crystal & case & functional & remark & result \\
\hline
NH$_{2}$N* dissociation to NH$_{2}$* + N* at the (10-15) surface of ruthenium & - & harmonic transition-state theory on optB88-vdW//rev-vdW-DF2 & the same calculation in rev-vdW-DF2 missed its lab check on barriers & log10 of the forward rate constant in s⁻¹ at 200 °C 11.2; log10 of the forward rate constant in s⁻¹ at 300 °C 11.5; log10 of the forward rate constant in s⁻¹ at 400 °C 11.8; log10(k$_{rev}$/s⁻¹) at 300 °C, per site at unit coverages -7.4 \\
α-cristobalite SiO2(101) with 4.9 single silanols per nm² & reaction O-SiH3* + H2O2 → O-SiH2(OOH)* + H2 (co-reactant's ligand exchange; following O-H* + SiH3(NiPr2) → O-SiH3* + HNiPr2; the grafted Si is bonded to one O of the surface), 1.63 nm² cell & ωB97M-V//r2SCAN+rVV10 & not checked against measurements & E$_{ads}$ of the unreacted molecule (negative = bound) -0.65 eV; reaction energy ΔE, separated reactants → separated products -0.95 eV; reaction energy at the most stable site found, from separated reactants to separated products -1.21 eV; E$_{rxn}$ with the gaseous product still adsorbed, relative to the separated reactants -1.05 eV; desorption energy E$_{des}$ (gaseous product) 0.10 eV \\